Simulation summary

Formula	Symmetry	Theory	Result
ReOs3Si3As	R3	r2SCAN+rVV10	density 13.60 g/cm³; energy above competing phases 172 meV/atom; cohesive energy 6.59 eV/atom
Ra<sub>2</sub>NdBiO<sub>6</sub>	C2/m	r2SCAN+rVV10	density 8.75 g/cm³; energy above competing phases -107 meV/atom
La<sub>2</sub>Ni<sub>9</sub>Zn<sub>2</sub>Al<sub>6</sub>	R-3m	r2SCAN	density 6.76 g/cm³; cohesive energy 4.41 eV/atom; states at Fermi level 0.41 per eV per atom
ferroelectric RbH<sub>2</sub>PO<sub>4</sub>	Fdd2	r2SCAN	shear modulus 13 GPa; Young's modulus 35 GPa